Formula; System; Theory; Remark; Result
Rh_5/RuO2(110) (clean surface); most stable cluster geometry obtained, surface reaction not included; RPBE; "the same calculation in r2SCAN+rVV10 missed its lab check; the intact adatom is only metastable; the slab's magnetism may be an artefact"; "per-atom dissociation energy of the supported cluster into isolated adatoms 1.24 eV; energy required to detach a single atom from the cluster onto the bare surface as an isolated adatom 2.03 eV"
adsorbed Ru 5-mer on clean rutile-type TiO2(110); most stable cluster geometry obtained, surface reaction not included; r2SCAN+rVV10; "this method missed its lab check; the intact adatom is only metastable; depends on the slab's thickness"; "per-atom dissociation energy of the supported cluster into isolated adatoms 1.67 eV; energy required to detach a single atom from the cluster onto the bare surface as an isolated adatom 2.47 eV"
Cu_6 on unpassivated Ge(100) p(2×2) (buckled-dimer reconstruction); most stable cluster geometry obtained, surface reaction not included; r2SCAN+rVV10; "this method missed its lab check; an atom lies within the surface; includes the cost of raising sunken adatoms to the surface; rests on an intact structure that is metastable against reacting with the surface"; per-atom dissociation energy of the supported cluster into isolated adatoms -0.02 eV
5-atom Zn cluster on a free-standing MoS2 monolayer with 1/16 of the top-layer S atoms removed; most stable cluster geometry obtained, surface reaction not included; rev-vdW-DF2; "the same calculation in r2SCAN+rVV10 missed its lab check; each separated part has a vacancy of its own; a cluster changed between flat and heaped in this method; the flat form isn't level"; "per-atom dissociation energy of the supported cluster into isolated adatoms 0.07 eV; energy required to detach a single atom from the cluster onto the bare surface as an isolated adatom 0.14 eV; E_3 + E_2 − E_N (adsorbed clusters, N the total number of atoms) -0.21 eV"